{"compound": "indium zinc oxide (amorphous, 1 In per 1 Zn)", "system": "O atom (neighbours In at 2.07 Å (which has 4 O), In at 2.08 Å (5 O), In at 2.14 Å (6 O), In at 2.43 Å (6 O); 2.52 Å from the defect) at an O vacancy holding two H (charge 0; as two H on metals; the missing O was bonded to 2 In and 2 Zn; nearest metals Zn at 2.0 Å, In at 2.1 Å, Zn at 2.5 Å, In at 2.7 Å and In at 3.4 Å)", "method": "LAK ΔSCF on r2SCAN geometries", "remark": "not checked against measurements; a learned potential made the glass; the structure isn't a minimum in HSE06", "O 1s binding energy relative to the average for oxygen in the defect-free film [eV]": -0.19}
{"compound": "ordered Mg₀.₅Zn₀.₅Se", "space_group": "P4̄m2, tetragonal", "system": "Rh on the Mg site (Rh_Mg), ordered phase of the alloy", "method": "HSE", "zero-phonon line for hole capture in charge state -1 [eV]": 2.26, "lattice relaxation energy for hole capture by the -1 charge state [eV]": 0.41, "mean phonon energy of the q → q + 1 hole-capture transition with q = -1 [meV]": 20, "lower-bound estimate of the Huang–Rhys parameter S for hole trapping in charge state -1": 20.1, "classical activation energy for non-radiative capture of a hole by the defect with charge -1 [eV]": 2.11, "peak photon energy emitted if hole capture by the -1 charge state is radiative [eV]": 1.85}
{"compound": "α-cristobalite SiO2(101) with 4.9 single silanols per nm²", "system": "O atom (in C3H11AlNO3; bonded to 2 O) of the adsorbed product of the step O-AlH2(NMe3)* + O3 → O-AlH(NMe3)(OOOH)* (earlier: AlH3(NMe3) binds at O-H and loses H as H2), coverage 0.61 per nm²", "method": "r2SCAN on r2SCAN+rVV10 geometries", "remark": "the product may have lower forms", "net Bader charge of the oxygen atom in the ground state [e]": -0.06}
{"compound": "gaseous C12H37B2N5Si2 (SMILES CN(C)B(N[Si](C)(C)C)N(B(N(C)C)N(C)C)[Si](C)(C)C)", "system": "from the P21/c polymorph, 4 formula units per primitive cell", "method": "rev-vdW-DF2", "dipole moment [D]": 0.83, "lowest harmonic frequency ω_min [cm-1]": 24, "mean bond length ⟨d(B–N)⟩ [Å]": 1.453, "mean bond length ⟨d(Si–N)⟩ [Å]": 1.757, "mean bond length ⟨d(Si–C)⟩ [Å]": 1.885}
{"compound": "monoclinic ZrO₂", "space_group": "P2₁/c, monoclinic", "system": "Ga on the Zr site (Ga_Zr), spin magnetic moments of 3 and 2 μB in charge states +2 and +1, respectively", "method": "HSE", "remark": "the same atoms are lower as another defect; from an extrapolated curve; such values missed their lab check", "structural relaxation energy of the q = +2 state from the atomic positions of the q = +1 state [eV]": 0.97, "electron–phonon coupling strength (Huang–Rhys factor) in charge state +2, from the geometry of charge state +1": 24}
{"compound": "GaN, layered hexagonal, buckling suppressed by constraint, cation-site dopants Sr (4.17%) and Hf (4.17%)", "system": "σ = 0, single SQS configuration, Ga₄₄Sr₂Hf₂N₄₈", "method": "GGA-PBEsol", "remark": "not checked against measurements", "a-axis lattice parameter [Å]": 3.365, "cell parameter c [Å]": 4.725}
{"compound": "HfN", "space_group": "Fm3̄m, cubic", "system": "Mg interstitial migration", "method": "PBEsol on r2SCAN geometries", "remark": "not checked against measurements", "barrier to long-range 3D migration [eV]": 1.80, "formation energy of the highest transition state for Mg migration, referenced to bulk Mg [eV]": 11.57}
{"compound": "16-formula-unit rock-salt MgO supercell with 2 Nb_Mg and 6 Li_Mg", "system": "lowest arrangement found, stress-free, space group Fmmm, pseudocubic axes a ≤ b ≤ c", "method": "r2SCAN+rVV10", "remark": "this method missed its lab check", "a-axis soft-mode frequency [cm-1]": 185, "wavenumber of the soft transverse optical phonon polarised along b [cm-1]": 204, "soft-mode frequency ω_s in the c direction [cm-1]": 204, "ratio of the soft-mode dielectric strength to the ionic permittivity along a": 0.17, "Δε_soft/ε_ion along b": 0.14, "fraction of the c-axis ionic permittivity due to the soft mode": 0.14}